Simulation summary

We ran r2SCAN on HSE06 geometries on P on N's site in β-Si3N4 in P63/m (charge -1, spin 1/2, on the N site with 3 Si at a mean 1.74 Å, about C1 symmetry, nucleus: P with 3 Si at 2.08 to 2.18 Å, part of the defect, 2.18 Å from the atom with the most spin) (remark: this charge is never the stable one; the isotropic part lacks core polarization) and found that its isotropic ³¹P hyperfine coupling constant is 14.8 MHz and its ³¹P anisotropic hyperfine coupling constant b (A∥ = a + 2b) is 1.92 MHz. We ran DD-PBE0 on HSE06 geometries on interstitial H in zinc-blende GaP in F-43m (charge 0, spin 1/2, about C3v symmetry, nucleus: P with 1 H at 1.50 Å and 4 Ga at 2.38 to 2.63 Å, 2.63 Å from the atom with the most spin) (remark: this charge is never the stable one; the isotropic part lacks core polarization) and found that its isotropic ³¹P hyperfine coupling constant is 153 MHz and its ³¹P anisotropic hyperfine coupling constant b (A∥ = a + 2b) is -11.7 MHz. We ran r2SCAN on HSE06 geometries on a vacancy of In in zinc-blende InP in F-43m (charge -1, spin 1, about C2v symmetry, nucleus: P with 3 In at 2.52 to 2.53 Å, 3.99 Å from the atom with the most spin, mean of 2 alike) (remark: a lower, rearranged state exists; the ground state is unsure; the isotropic part lacks core polarization) and found that its isotropic ³¹P hyperfine coupling constant is 74.5 MHz and its ³¹P anisotropic hyperfine coupling constant b (A∥ = a + 2b) is 8.30 MHz. We ran HSE06 hybrid DFT on a P atom occupying a Si lattice site neighboring interstitial O in low quartz (SiO$_{2}$) (charge 0, spin 1/2, about C2 symmetry, nucleus: P with 5 O at 1.57 to 1.65 Å, part of the defect, 1.57 Å from the atom with the most spin) (remark: the isotropic part lacks core polarization) and found that its isotropic ³¹P hyperfine coupling constant is -109 MHz and its ³¹P anisotropic hyperfine coupling constant b (A∥ = a + 2b) is -1.38 MHz.